Simulation summary

ωB97M-V/SMD//B3LYP-D4 with 12 explicit outer waters gives [Cr(C3H3O4)(H2O)4]²⁺ dissolved in water (octahedral, quartet, ligand bound by 2 carboxyl O, protonated at carboxyl O; ligand, in any protonation state: malonate) a sum of IAO charges on the outer-shell water molecules of 0.78 e. ωB97M-V/SMD//B3LYP-D4 with 12 explicit outer waters predicts that [Ce(C2F3O2)(H2O)8]²⁺ dissolved in water (tricapped trigonal prismatic, doublet, ligand bound by 1 carboxyl O; ligand, in any protonation state: trifluoroacetate) has a sum of IAO charges on the outer-shell water molecules of 0.54 e. ωB97M-V/SMD//B3LYP-D4 with 12 explicit outer waters predicts that the aqueous [MoO2(C2HO4)2(C2H2O4)] complex (octahedral, singlet, ligand bound by 4 carboxyl O, protonated at carboxyl O ×4; ligand, in any protonation state: oxalate) has a sum of IAO charges on the outer-shell water molecules of 0.42 e. ωB97M-V/SMD//B3LYP-D4 with 12 explicit outer waters gives the aqueous [Cd(C5H7O2)(OH)(H2O)3] complex (octahedral, singlet, ligand bound by 2 carbonyl O; ligand, in any protonation state: acetylacetonate) a sum of IAO charges on the outer-shell water molecules of -0.11 e. ωB97M-V/SMD//B3LYP-D4 with 12 explicit outer waters gives [Bi(C6H4O7)(H2O)3]- (solvent: water) (pentagonal pyramidal, singlet, ligand bound by 1 alcohol O and 2 carboxyl O; ligand, in any protonation state: citrate) a sum of IAO charges on the outer-shell water molecules of -0.32 e. ωB97M-V/SMD//B3LYP-D4 with 12 explicit outer waters gives [Zr(C6H4NO2)(OH)(H2O)5]²⁺ dissolved in water (dodecahedral, singlet, ligand bound by 1 carboxyl O and 1 ring N; ligand, in any protonation state: picolinate) a sum of IAO charges on the outer-shell water molecules of 0.49 e. ωB97M-V/SMD//B3LYP-D4 with 12 explicit outer waters predicts that [CuF4(H2O)2]- (solvent: water) (octahedral structure, 2S + 1 = 3) has a sum of IAO charges on the outer-shell water molecules of -0.09 e. ωB97M-V/SMD//B3LYP-D4 with 12 explicit outer waters predicts that the aqueous [TiCl(OH)2(H2O)3] complex (doublet state, octahedral geometry) has a sum of IAO charges on the outer-shell water molecules of 0.14 e.